When AlB2As3 [P-6m2] (at 8 GPa) is calculated with DFT (LDA), the mean atomic volume is 15.3 Å3/atom.